Simulation summary

formula & system & functional & remark & shortest bond from adsorbate Ti to surface Rh [Å] \\
\hline
TiBr4 on an otherwise clean Rh(111) surface & molecular adsorption, coverage 1.01 nm⁻² & vdW-DF2 & partly dissociated, with a bond stretched by over 18% & 2.19 \\